DFT results

Calculations on rhombohedral CHfNTi [R3m] (uniaxial strain ε = +1.2% along [1-100]) with DFT (PBE) yield a mean transverse strain of -0.241 %.
Calculations on tetragonal scandium indium nitride (Sc₅In₂N₇) [I4/mmm] (uniaxial strain ε = -1.5% along [001]) with DFT (PBE) yield a mean transverse strain of 0.400 %.
Calculations on tetragonal AuS₂Sb [P4mm] (uniaxial strain ε = +1.2% along [110]) with PBE+D3(BJ) yield a mean transverse strain of -0.404 %.
With DFT (PBEsol), we obtain for PtNi3Al4 [P4/mmm] (-4.5% uniaxial strain along [110]) a mean transverse strain of 1.775 %.
With PBE+D3(BJ), we obtain for CdHgBr2I2 [P-4m2] (-1% uniaxial strain along [110]) a mean transverse strain of 0.471 %.
With DFT (r2SCAN), we obtain for trigonal O₈Si₃Zr [P3] (uniaxial strain ε = +0.8% along [0001]) a mean transverse strain of -0.192 %.
Calculations on tetragonal Al₂AsP [P-4m2] (uniaxial strain ε = +1.5% along [001]) with DFT (LDA) yield a mean transverse strain of -0.495 %.
With DFT (PBEsol), we obtain for wurtzite CdSe (uniaxial strain ε = -3% along [0001]) a mean transverse strain of 0.982 %.
With DFT (PBEsol), we obtain for Cu6Hg3As4S12 [R3] (-1% uniaxial strain along [0001]) a mean transverse strain of 0.283 %.
Calculations on tetragonal lithium iron copper oxide (Li₂FeCuO₄) [I-4m2] (uniaxial strain ε = -0.5% along [001]) with DFT (PBEsol) yield a mean transverse strain of 0.165 %.
With DFT (r2SCAN), we obtain for tetragonal calcium copper oxide (CaCu₂O₂) [I4₁/amd] (uniaxial strain ε = +1.6% along [110]) a mean transverse strain of -0.445 %.
With DFT (PBEsol), we obtain for rhombohedral hafnium tungsten titanium carbide (HfWTi₃C₅) [R3m] (uniaxial strain ε = +3% along [0001]) a mean transverse strain of -0.667 %.